## BiPTe3 (C2/m)
rev-vdW-DF2 results
average volume per atom: 30.9 A^3/atom

## Zn2CuTa (P4mm, tetragonal)
vdW-DF-cx results
average volume per atom: 14.0 A^3/atom

## Pt2IrRuLa8 (P2/m, monoclinic), neutral Ru self-interstitial, 24 atoms per supercell
r2SCAN+SOC results
average DOS within approximately ±0.4 eV of the Fermi level: 0.830 states/eV per atom

## GaZn2Co2 (P4/mbm, tetragonal)
HISS results
theoretical bandgap: 0.00 eV

## As2Te5 (C2/m, monoclinic), neutral As vacancy, arsenic-rich, 35 atoms/cell
MACE-MPA-0 (machine-learned potential) results
remark: doubtful: it includes the strain energy of another functional's geometry
energy of formation: 0.33 eV

## GaBAs2 (P3m1, trigonal), Se dopant on an As site (site 3 of 6), 1 out of 24
BEEF-vdW results
remark: doubtful: the moment doesn't fit the electron count, so bands are partly filled on this k-mesh
total magnetization of the cell: 0.555 Bohr magnetons
maximum local spin moment: 0.056 Bohr magnetons

## Pd2WNbSi2 (P21/m, monoclinic)
DFT-LDA results
average DOS within approximately ±0.4 eV of the Fermi level: 0.488 states/eV per atom

## YRhPtSi2 (I-4m2), neutral Rh interstitial, 25-atom cell, from the pure elements
optPBE-vdW results
remark: doubtful: it includes the strain energy of another functional's geometry
energy of formation: 2.20 eV

## Rh2O3(II)-type Al2O3, Sn dopant on an Al site, 1 out of 16
DFT (PBEsol) results
remark: doubtful: the cell isn't fully relaxed
theoretical width of the largest electronic gap close to EF: 3.365 eV
theoretical E_gap (HOMO-LUMO): 0.000 eV
experiment: undoped Al2O3 (phase not stated): band gap = 9.0 eV (bulk)

## Cs2SeS2 (Cmc21, orthorhombic), neutral Cs vacancy (site 1 of 2), relative to the pure elements, supercell of 40 atoms
r2SCAN+rVV10 results
energy of formation: 3.26 eV

## CrSr2BaF8 (P-1, triclinic)
HISS results
maximum local spin moment: 3.308 Bohr magnetons

## Y12Ni6Sn (Im-3), neutral Y vacancy, 38-atom cell, from the pure elements
AM05 results
remark: doubtful: it includes the strain energy of another functional's geometry
energy of formation: 2.82 eV

## Cu2AgLi3P2S8 (C2, monoclinic)
PET-OMat-S+D3(BJ) (machine-learned potential) results
bulk modulus B0: 56 GPa

## Ti6PdAu (Pm-3), In substituting for Pd, 1 in 4
DFT (PBEsol) results
substitutional energy: 0.55 eV

## LiNiF3 (R-3), neutral Ni-on-Li antisite, 40-atom cell
DFT (PBEsol) results
remark: doubtful: the moment doesn't fit the electron count, so bands are partly filled on this k-mesh
total magnetization of the cell: 1.447 Bohr magnetons
maximum local spin moment: 1.546 Bohr magnetons

## InAu8 (C2/m, monoclinic)
DFT (PBEsol) results
a-axis length: 9.565 angstrom
unit-cell parameter b: 8.694 angstrom
c lattice constant: 4.184 angstrom

## GaPt5As (P4/mmm, tetragonal), Ge dopant on an As site, 1 out of 4
BEEF-vdW results
remark: doubtful: it includes the strain energy of another functional's geometry
substitutional energy: -0.52 eV

## BeCs2O2 (C2/m, monoclinic), (010)-oriented surface, d_slab = 5.9 Å
DFT (PBEsol) results
surface formation energy: 0.12 J m-2

## V2ZrHfS8 (C2/m, monoclinic), two-dimensional structure, 1-layer-thick film
HSE06+D3(BJ) results
IP: 6.41 eV

## GaZnTiZr (I-4m2, tetragonal)
HSE06 hybrid DFT results
average DOS within approximately ±0.2 eV of the Fermi level: 0.620 states/eV per atom
mean Fermi velocity ⟨vF⟩: 3.770 10⁵ m/s

## ZrMnCuS4 (Imma, orthorhombic), neutral Zr vacancy, relative to the pure elements, supercell of 28 atoms
MACE-MPA-0 (machine-learned potential) results
energy of formation: 5.92 eV

## AgYBaTe3 (Cmcm, orthorhombic)
DFT (PBEsol) results
strong-absorption onset (α = 10 μm⁻¹): 2.133 eV
power reflection coefficient at 589 nm: 36.55 %
refractive index n (λ = 589 nm): 4.009
extinction coefficient at 589 nm: 0.428
refractive index n (λ = 193 nm): 1.400
extinction coefficient at 193 nm: 1.902

## Mg3Au2In (Pmc21), (110) surface, 4.0 Å film
r2SCAN meta-GGA results
surface formation energy: 0.85 J m-2

## Pd2CuIn (P4/mmm), neutral B interstitial, 32-atom cell
r2SCAN meta-GGA results
max. displacement of host atoms: 0.166 angstrom

## Ag8TiZr (C2/m, monoclinic)
r2SCAN meta-GGA results
density: 9.474 g/cm³
mean nearest-neighbor separation: 2.861 angstrom
a-axis length: 5.108 angstrom
unit-cell parameter b: 14.50 angstrom
c lattice constant: 5.103 angstrom
lattice angle β of the conventional cell: 111.7 deg

## SnCa2S4 (Pbam, orthorhombic), (100)-oriented surface, d_slab = 17.6 Å
sX-LDA results
theoretical lowest direct band-gap energy E_dir: 1.297 eV

## BaMn2Ge2 (I4/mmm), (101) surface, 7.7 Å film
HISS results
remark: doubtful: it includes the strain energy of another functional's geometry
surface formation energy: 1.36 J m-2

## Ga7Ni5Sc (Imm2, orthorhombic)
DFT (PBEsol) results
remark: doubtful: the average over energy may be far from the value at the Fermi level itself, and can even change the other way
average DOS within approximately ±0.4 eV of the Fermi level: 0.506 states/eV per atom

## InZn2Sb2 (P-3m1, trigonal)
SevenNet-0 (machine-learned potential) results
average volume per atom: 27.4 A^3/atom

## Cd3MgS3Te (Cm, monoclinic), Bi dopant on a Te site (next to 3 Cd and 1 Mg), 1 out of 4
WC results
remark: doubtful
total magnetization of the cell: 0.332 Bohr magnetons
maximum local spin moment: 0.067 Bohr magnetons

## GaZr3O (Cmcm, orthorhombic), (100)-oriented surface, d_slab = 6.9 Å
HSE06 hybrid DFT results
theoretical bandgap: 0.00 eV

## Cu3Au-type Pt3Ti, In dopant on a Pt site, x_In = 16.7%
OFR2 results
remark: doubtful: the average over energy may be far from the value at the Fermi level itself, and can even change the other way
average DOS within approximately ±0.4 eV of the Fermi level: 0.989 states/eV per atom